{"formula": "N(CH₃)₃(ads) → CH₃N(CH₂)CH₃(ads) + H(ads) on the Rh(111) surface", "xc": "harmonic transition-state theory on RPBE//rev-vdW-DF2", "log10(k1/s⁻¹), forward step, T = 200 °C": 5.2, "log10(k1/s⁻¹), forward step, T = 300 °C": 6.6, "log10(k1/s⁻¹), forward step, T = 400 °C": 7.5, "log10 of the reverse rate constant in s⁻¹ at 300 °C, per site at unit coverages": 5.7, "log10 of the reactive sticking probability at 300 °C": -10.1}
{"formula": "elementary step cyclo[CH₂CH₂CH₂CH₂CH₂]* → cyclo[CH₂CH₂CH₂CH₂CH]* + H* on the Mo(110) surface", "xc": "harmonic transition-state theory on r²SCAN+rVV10//rev-vdW-DF2", "remark": "the same calculation in rev-vdW-DF2 missed its lab check on barriers", "log10(k1/s⁻¹), forward step, T = 200 °C": 7.5, "log10(k1/s⁻¹), forward step, T = 300 °C": 8.3, "log10(k1/s⁻¹), forward step, T = 400 °C": 8.8, "log10 of the reverse rate constant in s⁻¹ at 300 °C, per site at unit coverages": 0.9, "log10 of the reactive sticking probability at 300 °C": -1.9}
{"formula": "elementary step cyclo[C(CHCH₂)CHCHCHCH]* → cyclo[C(CHCH)CHCHCHCH]* + H* on the Ru(10-11) surface", "xc": "harmonic transition-state theory on rev-vdW-DF2", "remark": "this method missed its lab check on barriers", "log10(k1/s⁻¹), forward step, T = 200 °C": 9.8, "log10(k1/s⁻¹), forward step, T = 300 °C": 10.4, "log10(k1/s⁻¹), forward step, T = 400 °C": 10.8, "log10 of the reverse rate constant in s⁻¹ at 300 °C, per site at unit coverages": 7.0}
{"formula": "N₂O(ads) → N₂(ads) + O(ads) on the Ir(111) surface", "xc": "harmonic transition-state theory on rev-vdW-DF2", "remark": "this method missed its lab check on barriers", "log10(k1/s⁻¹), forward step, T = 200 °C": 12.9, "log10(k1/s⁻¹), forward step, T = 300 °C": 12.9, "log10(k1/s⁻¹), forward step, T = 400 °C": 12.9, "log10 of the reverse rate constant in s⁻¹ at 300 °C, per site at unit coverages": -7.7, "log10 of the reactive sticking probability at 300 °C": 0.0}
{"formula": "dissociation of SiI₃N(C(CH₃)(NCH₃))(CH₃)* into Me-amd* and SiI₃* on the Si-terminated IrSi(011) surface (axes b < a < c)", "case": "Me-amd: N,N'-dimethylacetamidinate", "xc": "harmonic transition-state theory on optB88-vdW//rev-vdW-DF2", "remark": "the same calculation in rev-vdW-DF2 missed its lab check on barriers; a lower, chelated state may have been missed; the path may rise further; a lower path, on which other bonds change too, may exist; only an estimate, as no saddle converged; further bonds break past the saddle", "log10(k1/s⁻¹), forward step, T = 200 °C": 6.2, "log10(k1/s⁻¹), forward step, T = 300 °C": 7.3, "log10(k1/s⁻¹), forward step, T = 400 °C": 8.1}
{"formula": "CH₃CH(CH₂)NCHCNC(CH₂)CH₂(ads) → CH₃CH(CH)NCHCNC(CH₂)CH₂(ads) + H(ads) on the Ni(111) surface", "xc": "harmonic transition-state theory on r²SCAN+rVV10//rev-vdW-DF2", "remark": "the same calculation in rev-vdW-DF2 missed its lab check on barriers; its magnetic state may differ from rev-vdW-DF2's", "log10(k1/s⁻¹), forward step, T = 200 °C": 9.8, "log10(k1/s⁻¹), forward step, T = 300 °C": 10.4, "log10(k1/s⁻¹), forward step, T = 400 °C": 10.9, "log10 of the reverse rate constant in s⁻¹ at 300 °C, per site at unit coverages": 8.3}